BaSe3 (space group Pc, no. 7) / r2SCAN+rVV10 / nearest-neighbour spacing d(Se–Se) 2.37 angstrom / minimum Ba–Se interatomic distance 3.24 angstrom
SrPu2Se4 (space group Cmcm, no. 63) / r2SCAN+rVV10 / minimum Pu–Se interatomic distance 2.83 angstrom / minimum Sr–Se interatomic distance 3.03 angstrom
LaY2RhAl3Si2 (space group Amm2, no. 38) / DFT (r2SCAN) / minimum Rh–Al interatomic distance 2.62 angstrom / minimum Al–Si interatomic distance 2.68 angstrom / minimum Y–Rh interatomic distance 2.86 angstrom / minimum La–Rh interatomic distance 2.97 angstrom
MgCoTi(PO4)3 (space group R3c) / r2SCAN+U / minimum P–O interatomic distance 1.51 angstrom / minimum Ti–O interatomic distance 1.87 angstrom / minimum Co–O interatomic distance 1.90 angstrom / minimum Mg–O interatomic distance 2.10 angstrom
LaSc2In2 (space group P4/mbm) / DFT (r2SCAN) / minimum Sc–In interatomic distance 3.02 angstrom / nearest-neighbour spacing d(La–La) 3.22 angstrom
VPoS2 (space group C2/m, no. 12) / r2SCAN+rVV10 / minimum V–S interatomic distance 2.28 angstrom / nearest-neighbour spacing d(Po–Po) 3.04 angstrom
Ru2ZnSi (space group Fm-3m, no. 225) / DFT (r2SCAN) / minimum Ru–Si interatomic distance 2.55 angstrom / minimum Ru–Zn interatomic distance 2.55 angstrom
Ca2Ag3 (space group R-3m, no. 166) / DFT (r2SCAN) / nearest-neighbour spacing d(Ag–Ag) 2.77 angstrom / minimum Ca–Ag interatomic distance 3.11 angstrom